DFT results

HISS gives interstitial-type O defect near the boundary of non-crystalline HfO2 on non-crystalline In3GaZn2O8 (at a depth of 5.1 Å in amorphous HfO2 from interface 1, bonded to 2 Hf + 1 O for q = 0 and to 3 Hf for q = -2) (remark: one site in one model; the same calculation in HSE06 missed its lab check) a (0/-2) charge transition level above the VBM of amorphous In3GaZn2O8 of 1.60 eV.